Computed values

formula & case & functional & remark & result \\
\hline
In-Zn-O in the amorphous phase (In:Zn at. ratio 1:2) & O atom (bonded to 1 In and 3 Zn; 3.19 Å from the defect) at interstitial H (charge -1; as a hydroxyl; nearest metals Zn at 2.4 Å, Zn at 2.5 Å, In at 2.9 Å, Zn at 3.0 Å and In at 3.1 Å) & LAK on r²SCAN geometries & such values missed their lab check; a learned potential made the glass; it may ionize in a larger cell; metals trap two of the electrons, and in HSE06 such forms are almost never as stable as charge +1; includes a lasting rearrangement of the glass & ¹⁷O quadrupole coupling constant (C_Q) -2.54 MHz \\
In-Ga-Zn oxide (amorphous, 1:3:6 metal atomic ratio) & O atom (bonded to 2 In, 1 Ga and 1 Zn; 2.96 Å from the defect) at an O vacancy holding one H (charge +1; as H on metal; the missing O was bonded to 3 In and 1 Zn; nearest metals In at 2.2 Å, In at 2.5 Å, Zn at 2.5 Å, In at 2.5 Å and In at 3.0 Å) & HSE06 on r²SCAN geometries & such values missed their lab check; a learned potential made the glass & ¹⁷O quadrupole coupling constant (C_Q) 2.05 MHz \\
In-Ga-Zn oxide (amorphous, 3:2:1 metal atomic ratio) & O atom (bonded to 2 Ga and 1 Zn at 1.81 to 2.03 Å), defect-free, quenched sample 8 & r²SCAN with semicore states & such values missed their lab check; a learned potential made the glass & ¹⁷O quadrupole coupling constant (C_Q) 5.25 MHz \\
In-Ga-Zn oxide (amorphous, 4:1:1 metal atomic ratio) & O atom (bonded to 4 In; 3.17 Å from the defect) at interstitial H (charge +1; as a hydroxyl; nearest metals In at 2.6 Å, In at 2.7 Å, In at 2.7 Å, In at 3.0 Å and In at 3.1 Å) & HSE06 on r²SCAN geometries & such values missed their lab check; a learned potential made the glass & ¹⁷O quadrupole coupling constant (C_Q) 3.49 MHz \\
In-Ga-Zn oxide (amorphous, 1:4:1 metal atomic ratio) & O atom (bonded to 3 Ga at 1.87 to 1.89 Å), defect-free, quenched sample 5 & LAK on r²SCAN geometries & such values missed their lab check; a learned potential made the glass & ¹⁷O quadrupole coupling constant (C_Q) 5.45 MHz \\
In-Ga-O in the amorphous phase (In:Ga at. ratio 1:2) & O atom (bonded to 1 In and 2 Ga; 2.74 Å from the defect) at an O vacancy holding two H (charge 0; as two H on metals; the missing O was bonded to 2 Ga; nearest metals Ga at 1.7 Å, Ga at 1.9 Å, Ga at 2.6 Å, In at 3.4 Å and In at 3.5 Å) & LAK on r²SCAN geometries & such values missed their lab check; a learned potential made the glass; includes a lasting rearrangement of the glass & ¹⁷O quadrupole coupling constant (C_Q) 5.13 MHz \\
In-Ga-O in the amorphous phase (In:Ga at. ratio 1:1) & O atom (bonded to 3 In and 1 Ga; 3.34 Å from the defect) at an O vacancy holding one H (charge +1; as H on metal; the missing O was bonded to 3 In and 1 Ga; nearest metals In at 2.0 Å, In at 2.1 Å, Ga at 2.4 Å, In at 2.6 Å and In at 3.8 Å) & HSE06 on r²SCAN geometries & such values missed their lab check; a learned potential made the glass; the sign means little, as η is near 1 & ¹⁷O quadrupole coupling constant (C_Q) 2.67 MHz \\
In-Ga-O in the amorphous phase (In:Ga at. ratio 1:5) & O atom (bonded to 1 In and 2 Ga; 3.53 Å from the defect) at interstitial H (charge -1; as a hydroxyl; nearest metals Ga at 2.3 Å, Ga at 2.7 Å, Ga at 2.7 Å, Ga at 2.7 Å and In at 2.8 Å) & HSE06 on r²SCAN geometries & such values missed their lab check; a learned potential made the glass; metals trap two of the electrons, and in HSE06 such forms are almost never as stable as charge +1; includes a lasting rearrangement of the glass & ¹⁷O quadrupole coupling constant (C_Q) 6.00 MHz \\
Ga-Zn-O in the amorphous phase (Ga:Zn at. ratio 2:1) & O atom (bonded to 3 Ga; 3.36 Å from the defect) at interstitial H (charge +1; as a hydroxyl; nearest metals Ga at 2.5 Å, Ga at 2.6 Å, Ga at 2.7 Å, Zn at 2.9 Å and Ga at 2.9 Å) & r2SCAN meta-GGA & such values missed their lab check; a learned potential made the glass; includes a lasting rearrangement of the glass & ¹⁷O quadrupole coupling constant (C_Q) 5.06 MHz; EFG asymmetry parameter η 0.37 \\
In-Ga-Zn oxide (amorphous, 4:2:3 metal atomic ratio) & O atom (bonded to 1 In and 3 Zn; 3.74 Å from the defect) at an O vacancy with one H 3.7 Å away (charge -1; as H on metal; the missing O was bonded to 1 In, 1 Ga and 2 Zn; the metals nearest to the vacant site are Zn at 1.6 Å, In at 2.0 Å, In at 2.2 Å, Zn at 2.3 Å and Ga at 3.0 Å) & r2SCAN meta-GGA & such values missed their lab check; a learned potential made the glass; it may ionize in a larger cell; metals trap two of the electrons, and in HSE06 such forms are almost never as stable as charge +1 & ¹⁷O quadrupole coupling constant (C_Q) -3.32 MHz; EFG asymmetry parameter η 0.57 \\
non-crystalline In2O3 & O atom (bonded to 4 In; 3.11 Å from the defect) at interstitial H (charge -1; as H on metal; nearest metals In at 1.9 Å, In at 2.0 Å, In at 2.8 Å, In at 3.0 Å and In at 3.3 Å) & r2SCAN meta-GGA & such values missed their lab check; a learned potential made the glass; usually not the lowest form at this charge & ¹⁷O quadrupole coupling constant (C_Q) -2.18 MHz; EFG asymmetry parameter η 0.85 \\
amorphous In-Zn oxide (In:Zn = 2:1) & O atom (bonded to 4 In; 3.00 Å from the defect) at an O vacancy (charge 0; the missing O was bonded to 3 In and 1 Zn; nearest metals In at 1.2 Å, In at 2.2 Å, In at 2.4 Å, Zn at 2.6 Å and In at 3.6 Å) & LAK on r²SCAN geometries & such values missed their lab check; a learned potential made the glass; it may ionize in a larger cell & ¹⁷O quadrupole coupling constant (C_Q) -1.95 MHz \\
Ga-Zn-O in the amorphous phase (Ga:Zn at. ratio 1:1) & O atom (neighbours Ga at 1.81 Å (which has 4 O), Zn at 1.89 Å (4 O), Ga at 1.90 Å (3 O); 2.96 Å from the defect) at an O vacancy (charge 0; the missing O was bonded to 1 Ga and 2 Zn; nearest metals Ga at 1.5 Å, Zn at 1.8 Å, Zn at 2.1 Å, Ga at 2.8 Å and Ga at 3.3 Å) & r2SCAN meta-GGA & such values missed their lab check; a learned potential made the glass & ¹⁷O quadrupole coupling constant (C_Q) 5.33 MHz; EFG asymmetry parameter η 0.52 \\
amorphous In-Ga oxide (In:Ga = 2:1) & O atom (bonded to 2 In and 1 Ga; 2.32 Å from the defect) at interstitial H (charge +1; as a hydroxyl; nearest metals In at 2.4 Å, In at 2.4 Å, In at 3.0 Å, Ga at 3.1 Å and Ga at 3.1 Å) & HSE06 on r²SCAN geometries & such values missed their lab check; a learned potential made the glass & ¹⁷O quadrupole coupling constant (C_Q) 5.37 MHz \\
amorphous In-Zn oxide (In:Zn = 5:1) & O atom (bonded to 2 In and 1 Zn; 3.44 Å from the defect) at interstitial H (charge -1; as a hydroxyl; nearest metals Zn at 2.2 Å, In at 2.4 Å, In at 2.5 Å, In at 2.7 Å and In at 3.1 Å) & LAK on r²SCAN geometries & such values missed their lab check; a learned potential made the glass; the structure isn't a minimum in HSE06; it may ionize in a larger cell; metals trap two of the electrons, and in HSE06 such forms are almost never as stable as charge +1; includes a lasting rearrangement of the glass & ¹⁷O quadrupole coupling constant (C_Q) 5.04 MHz \\
amorphous In-Ga-Zn oxide (In:Ga:Zn = 3:1:1) & O atom (bonded to 4 In; 2.78 Å from the defect) at an O vacancy with one H 2.1 Å away (charge -1; as H on metal; the missing O was bonded to 1 In and 3 Zn; the metals nearest to the vacant site are Zn at 1.6 Å, Zn at 1.9 Å, In at 2.0 Å, Zn at 2.7 Å and Zn at 3.3 Å) & r2SCAN meta-GGA & such values missed their lab check; a learned potential made the glass; it may ionize in a larger cell; metals trap two of the electrons, and in HSE06 such forms are almost never as stable as charge +1 & ¹⁷O quadrupole coupling constant (C_Q) -2.97 MHz; EFG asymmetry parameter η 0.89 \\
amorphous InGaZnO4 with a low mass density of 5.24 g cm⁻³ & O atom (bonded to 2 In, 1 Ga and 1 Zn; 3.82 Å from the defect) at an O vacancy (charge +2; the missing O was bonded to 1 In, 1 Ga and 1 Zn; nearest metals Zn at 1.8 Å, In at 2.3 Å, Ga at 2.5 Å, Ga at 3.5 Å and In at 4.0 Å) & r2SCAN meta-GGA & such values missed their lab check; a learned potential made the glass; includes a lasting rearrangement of the glass; the sign means little, as η is near 1 & ¹⁷O quadrupole coupling constant (C_Q) 1.97 MHz; EFG asymmetry parameter η 0.97 \\
amorphous In-Ga-Zn oxide (In:Ga:Zn = 2:1:1) & O atom (bonded to 2 In and 2 Zn; 3.52 Å from the defect) at an O vacancy with one H 2.6 Å away (charge -1; as H on metal; the missing O was bonded to 2 In and 2 Zn; the metals nearest to the vacant site are Zn at 1.6 Å, In at 1.9 Å, In at 2.1 Å, Zn at 2.5 Å and Zn at 3.5 Å) & LAK on r²SCAN geometries & such values missed their lab check; a learned potential made the glass; metals trap two of the electrons, and in HSE06 such forms are almost never as stable as charge +1 & ¹⁷O quadrupole coupling constant (C_Q) -2.56 MHz \\
In-Zn-O in the amorphous phase (In:Zn at. ratio 1:5) & O atom (bonded to 4 Zn; 3.08 Å from the defect) at an O vacancy (charge 0; the missing O was bonded to 1 In and 3 Zn; nearest metals Zn at 1.7 Å, In at 1.8 Å, Zn at 2.1 Å, Zn at 2.2 Å and Zn at 3.2 Å) & r2SCAN meta-GGA & such values missed their lab check; a learned potential made the glass; includes a lasting rearrangement of the glass & ¹⁷O quadrupole coupling constant (C_Q) -2.32 MHz; EFG asymmetry parameter η 0.53 \\
In-Ga-Zn oxide (amorphous, 2:3:1 metal atomic ratio) & O atom (bonded to 1 In and 2 Ga; 2.93 Å from the defect) at interstitial H (charge -1; as H on metal; nearest metals Ga at 1.5 Å, Ga at 2.4 Å, Ga at 2.8 Å, Ga at 3.1 Å and Ga at 3.3 Å) & r2SCAN meta-GGA & such values missed their lab check; a learned potential made the glass; usually not the lowest form at this charge; includes a lasting rearrangement of the glass & ¹⁷O quadrupole coupling constant (C_Q) 4.20 MHz; EFG asymmetry parameter η 0.67 \\
non-crystalline Ga2O3 & O atom (bonded to 3 Ga; 3.33 Å from the defect) at an O vacancy (charge +2; the missing O was bonded to 4 Ga; nearest metals Ga at 2.1 Å, Ga at 2.1 Å, Ga at 2.3 Å, Ga at 2.4 Å and Ga at 3.1 Å) & HSE06 on r²SCAN geometries & such values missed their lab check; a learned potential made the glass & ¹⁷O quadrupole coupling constant (C_Q) 4.57 MHz \\
amorphous In-Ga oxide (In:Ga = 3:1) & O atom (neighbours Ga at 1.98 Å (which has 4 O), Ga at 2.08 Å (5 O), In at 2.24 Å (5 O), In at 2.29 Å (5 O); 2.19 Å from the defect) at an O vacancy (charge +2; the missing O was bonded to 2 In and 1 Ga; nearest metals In at 2.3 Å, Ga at 2.3 Å, In at 2.4 Å, Ga at 3.2 Å and In at 3.4 Å) & r2SCAN meta-GGA & such values missed their lab check; a learned potential made the glass; includes a lasting rearrangement of the glass & ¹⁷O quadrupole coupling constant (C_Q) -2.48 MHz; EFG asymmetry parameter η 0.70 \\
Ga-Zn-O in the amorphous phase (Ga:Zn at. ratio 5:1) & O atom (bonded to 2 Ga and 1 Zn at 1.83 to 1.95 Å) (the higher in coupling of 2 such), defect-free, quenched sample 8 & LAK on r²SCAN geometries & such values missed their lab check; a learned potential made the glass & ¹⁷O quadrupole coupling constant (C_Q) 5.01 MHz \\
In-Ga-Zn oxide (amorphous, 1:2:1 metal atomic ratio) & O atom (bonded to 2 Ga and 1 Zn; 3.72 Å from the defect) at an O vacancy holding one H (charge +1; as H on metal; the missing O was bonded to 1 In, 1 Ga and 1 Zn; nearest metals Ga at 1.8 Å, Zn at 2.3 Å, In at 2.6 Å, Ga at 3.2 Å and Zn at 3.3 Å) & HSE06 on r²SCAN geometries & such values missed their lab check; a learned potential made the glass & ¹⁷O quadrupole coupling constant (C_Q) 5.70 MHz \\
In-Zn-O in the amorphous phase (In:Zn at. ratio 1:3) & O atom (bonded to 3 In and 1 Zn; 3.01 Å from the defect) at an O vacancy (charge +2; the missing O was bonded to 2 In and 2 Zn; nearest metals Zn at 2.3 Å, Zn at 2.4 Å, In at 2.5 Å, In at 2.6 Å and Zn at 2.9 Å) & LAK on r²SCAN geometries & such values missed their lab check; a learned potential made the glass & ¹⁷O quadrupole coupling constant (C_Q) 2.35 MHz \\
In-Ga-Zn oxide (amorphous, 2:1:2 metal atomic ratio) & O atom (bonded to 2 In and 2 Zn at 2.03 to 2.13 Å), defect-free, quenched sample 6 & LAK on r²SCAN geometries & such values missed their lab check; a learned potential made the glass; the sign means little, as η is near 1 & ¹⁷O quadrupole coupling constant (C_Q) 2.66 MHz \\